Computed values

cubic LiPd2Pb intermetallic (Fm-3m); r2SCAN meta-GGA; states at the Fermi level per eV per atom of its element (Pd 4d) 0.31; states at the Fermi level per eV per atom of its element (Pb 6s) 0.086; states at the Fermi level per eV per atom of its element (Pb 6p) 0.62
tetragonal Ba4Zn3In intermetallic (I4/mmm); r2SCAN meta-GGA; states at the Fermi level per eV per atom of its element (Ba 5d) 0.77; states at the Fermi level per eV per atom of its element (Zn 3d) 0.004; states at the Fermi level per eV per atom of its element (In 5s) 0.047; states at the Fermi level per eV per atom of its element (In 5p) 1.15
tetragonal TaAuAl intermetallic (I4mm); r2SCAN meta-GGA; states at the Fermi level per eV per atom of its element (Ta 5d) 1.05; states at the Fermi level per eV per atom of its element (Au 5d) 0.14; states at the Fermi level per eV per atom of its element (Al 3p) 0.22
monoclinic Y2BC (C2/m); r2SCAN+rVV10; states at the Fermi level per eV per atom of its element (Y 4d) 0.60; states at the Fermi level per eV per atom of its element (B 2p) 0.14; states at the Fermi level per eV per atom of its element (C 2p) 0.12
tetragonal strontium magnesium silver germanide Sr2MgAg3Ge4 (P-4m2); r2SCAN meta-GGA; states at the Fermi level per eV per atom of its element (Sr 4d) 0.27; states at the Fermi level per eV per atom of its element (Ag 4d) 0.099; states at the Fermi level per eV per atom of its element (Ge 4s) 0.043; states at the Fermi level per eV per atom of its element (Ge 4p) 0.60
tetragonal barium indium gallium germanide Ba2In4GaGe3 (P-4m2); r2SCAN meta-GGA; states at the Fermi level per eV per atom of its element (Ba 5d) 0.23; states at the Fermi level per eV per atom of its element (In 5s) 0.077; states at the Fermi level per eV per atom of its element (In 5p) 0.17; states at the Fermi level per eV per atom of its element (Ga 4s) 0.077; states at the Fermi level per eV per atom of its element (Ga 4p) 0.27; states at the Fermi level per eV per atom of its element (Ge 4s) 0.055
tetragonal TbZnSn2 intermetallic (P4/nmm); r2SCAN meta-GGA; states at the Fermi level per eV per atom of its element (Tb 5d) 0.61; states at the Fermi level per eV per atom of its element (Zn 3d) 0.010; states at the Fermi level per eV per atom of its element (Sn 5s) 0.040; states at the Fermi level per eV per atom of its element (Sn 5p) 0.34
orthorhombic bismuth copper titanium sulfide Bi2CuTiS5 (Cmc21); r2SCAN+rVV10; states at the Fermi level per eV per atom of its element (Bi 6s) 0.007; states at the Fermi level per eV per atom of its element (Bi 6p) 0.54; states at the Fermi level per eV per atom of its element (Cu 3d) 0.046; states at the Fermi level per eV per atom of its element (Ti 3d) 0.96; states at the Fermi level per eV per atom of its element (S 3p) 0.080
cubic LaAuZnIn intermetallic (F-43m); r2SCAN meta-GGA; states at the Fermi level per eV per atom of its element (La 5d) 0.51; states at the Fermi level per eV per atom of its element (La 4f) 0.17; states at the Fermi level per eV per atom of its element (Au 5d) 0.068; states at the Fermi level per eV per atom of its element (Zn 3d) 0.006; states at the Fermi level per eV per atom of its element (In 5s) 0.11; states at the Fermi level per eV per atom of its element (In 5p) 0.43
orthorhombic Co3Pt intermetallic (Cmmm); r2SCAN meta-GGA; states at the Fermi level per eV per atom of its element (Co 3d) 0.74; states at the Fermi level per eV per atom of its element (Pt 5d) 0.30
tetragonal hafnium antimonide Hf3Sb (I-4); r2SCAN meta-GGA; states at the Fermi level per eV per atom of its element (Hf 5d) 0.64; states at the Fermi level per eV per atom of its element (Sb 5s) 0.009; states at the Fermi level per eV per atom of its element (Sb 5p) 0.068
Ca2Rh3P3 (Immm); r2SCAN meta-GGA; states at the Fermi level per eV per atom of its element (Ca 3d) 0.15; states at the Fermi level per eV per atom of its element (Rh 4d) 0.38; states at the Fermi level per eV per atom of its element (P 3p) 0.23